crystal, system, functional, Bader partial charge on the reacting Ru atom in the transition-state structure [e], Bader partial charge on the reacting C atom in the transition-state structure [e], Bader partial charge on the reacting H atom in the transition-state structure [e]
bare Ru(0001), "reaction HfCp(NMe2)3 → C11H22HfN3* + H* (by C-H scission; HfCp(NMe2)3 = (cyclopentadienyl)tris(dimethylamido)hafnium) at a full inhibitor layer of benzaldehyde (bound by benzaldehyde → C7H5O* + ½ H2; 2.5 per nm²), 1.57 nm² cell", r²SCAN+rVV10, 0.15, 0.58, -0.13